First-principles data

Within DFT (PBEsol), rhombohedral Zn2SeTe [R3m] is found to have an energy relative to the P-4m2 structure of 4.47 meV/atom.
rhombohedral CdZnSe2 [R3m] was studied in DFT (PBE) (remark: doubtful: it includes the strain energy of another functional's geometry), where its energy relative to the P-4m2 structure equals 10.77 meV/atom.
Within MS2, wolframite-type ScTaO4 (remark: doubtful: it includes the strain energy of another functional's geometry) is found to have an energy relative to the P-4m2 structure of -143.5 meV/atom.
Within DFT (PBEsol), tetragonal HfZrO4 [I41/a] is found to have an energy relative to the P-4m2 structure of -0.54 meV/atom.
tetragonal ZnCdTe2 [I-42d] was studied in DFT (PBEsol), where its energy relative to the P-4m2 structure equals -8.75 meV/atom.
Within DFT (PBE), rhombohedral Hg2SeTe [R3m] is found to have an energy relative to the P-4m2 structure of 2.84 meV/atom.
M'-type YTaO4 was studied in r2SCAN meta-GGA, where its energy relative to the P-4m2 structure equals -237.6 meV/atom.
monoclinic AlTaO4 [P2/c] was studied in DFT (PBEsol), where its energy relative to the P-4m2 structure equals -190.6 meV/atom.
HfTiO4 [I41/a] was studied in SevenNet-0 (machine-learned potential), where its energy relative to the P-4m2 structure equals -108.1 meV/atom.
Within DFT (PBEsol), monoclinic HfSnO4 [P21/c] is found to have an energy relative to the P-4m2 structure of -39.28 meV/atom.
Within DFT (PBE), trigonal CdZnO2 [P3m1] is found to have an energy relative to the P-4m2 structure of 17.55 meV/atom.
Within r2SCAN meta-GGA, trigonal MgZnO2 [P3m1] (remark: doubtful: it includes the strain energy of another functional's geometry) is found to have an energy relative to the P-4m2 structure of -17.64 meV/atom.
M-type LuTaO4 [C2/c] was studied in DFT (PBEsol), where its energy relative to the P-4m2 structure equals -163.6 meV/atom.